Computed values

We ran HISS on an O vacancy with added H near the interface of amorphous Al2O3 on β-Ga2O3(-201) (a-Al2O3 side of interface 1, d = 3.1 Å) (remark: one site in one model; shallow levels aren't counted; the passivant doesn't stay bonded at the defect; includes a wider rearrangement of the stack; its depth differs with its charge) and found that its thermodynamically stable charge state with Fermi level at the valence band edge of β-Ga2O3 is 3 e and its lowest-formation-energy charge state, EF at CBM of β-Ga2O3 is 1 e.
We ran HISS on an O vacancy near the amorphous SiO2/β-Ga2O3(-201) interface (layer: amorphous SiO2, distance from interface 1: 5.7 Å, bonded atoms: 2 Si) (remark: one site in one model; shallow levels aren't counted) and found that its thermodynamically stable charge state with Fermi level at the valence band edge of β-Ga2O3 is 2 e and its lowest-formation-energy charge state, EF at CBM of β-Ga2O3 is 0.00 e.